We ran DFT (r2SCAN) on Y3ThN3F2 [R3m] and found that its E_f is -2.5 eV atom⁻¹. We ran DFT (r2SCAN) on a dilute O impurity in scandium hafnium tantalum carbide ScHf₂TaC₄ [R3̄m] and found that its solution energy of O on the C site is -8.75 eV, its solution energy of O on the C site at saturation is -2.08 eV and its misfit volume of substitutional oxygen on the carbon sublattice is -3.7 Å^3. When the (101) surface of Ba2CuInO3Te [P4/nmm] is calculated with HSE06, as a correction to r2SCAN+rVV10 (remark: about 0.7 eV less on a face of like energy), the HSE06 ionisation potential (IP) is 3.83 eV and the HSE06 electron affinity of the most stable surface is 2.98 eV. When La₃SiN(210) [Pm3̄m] is calculated with DFT (r2SCAN), the surface formation energy is 0.9 J m⁻².